DFT results

Task: estimate the HSE06 hybrid DFT result for interstitial O near the interface of amorphous SiO2 on amorphous InGaZnO4 (model 2) (1.1 Å into the amorphous InGaZnO4 from interface 2, bonded to 2 In + 1 Zn at charge +2, bonded to 2 In + 1 Zn at charge -2) (remark: one site in one model; the glass itself may hold the carrier; the defect moves or rebonds away from this site; this method missed its lab check; includes rebonding).
Answer: unrelaxed trap level (+2 → +1, initial-state geometry) above the valence band top of amorphous InGaZnO4 1.85 eV, E_relax after vertical transition (+2 → +1) 1.42 eV and mass-weighted displacement ΔQ between charge states +2 and +1 5.1 amu^½ Å